Simulation summary

With DFT (LDA), we obtain for the (100) facet of BaPdGeSi2 (space group I4mm) (slab thickness = 8.8 Å) a WF of 3.84 eV. As measured, undoped Cu2ZnSiSe4 (wurtz-stannite, Pmn21) has a band gap of 2.2 eV (indirect, E parallel to c, extrapolated to 0 K). Calculations on a Cl-for-Se substitution (site 3 of 3) in Cu$_{2}$ZnSiSe$_{4}$ (space group Pmn2$_{1}$, no. 31) (sublattice concentration 1/16) with DFT (r2SCAN) yield a theoretical largest gap near E$_{F}$ of 0.870 eV and a theoretical E$_{gap}$ (HOMO-LUMO) of 0.000 eV. Calculations on a neutral Zn vacancy (site 1 of 4) in ordered Sr$_{0.25}$Ca$_{0.75}$Zn$_{2}$ (space group P3m1, no. 156) (vs. pure elements, 36 atoms/cell) with DFT (LDA) (remark: doubtful: it includes the strain energy of another functional's geometry) yield an E$_{f}$ of 2.11 eV. With DFT (PBEsol), we obtain for a neutral O vacancy (site 2 of 2) in MgCO$_{3}$ (space group P321, no. 150) (vs. pure elements, 45 atoms/cell) an E$_{f}$ of 5.06 eV. Calculations on a thin (100)-oriented layer of LaCoNiP$_{2}$ (roughly 8 Å in thickness, outermost La sites occupied by Sc) with hybrid DFT (HSE06) yield a density of states within about 0.2 eV of the Fermi energy of 0.312 states/eV per atom. With hybrid DFT (HSE06), we obtain for La$_{2}$Zn$_{6}$Ge$_{3}$ (space group P$\bar{6}$2m, no. 189) a density of states within about 0.4 eV of the Fermi energy of 0.117 states/eV per atom. With DFT (r2SCAN), we obtain for Bi$_{4}$Se$_{4}$ICl$_{3}$ (space group Pm, no. 6) an electron effective mass m* of 0.41 mₑ. With DFT (PBEsol), we obtain for Hf$_{2}$PtNiSi$_{2}$ (space group R3m, no. 160) (remark: without LO-TO splitting) a highest optical phonon frequency at Γ of 315 cm^-1.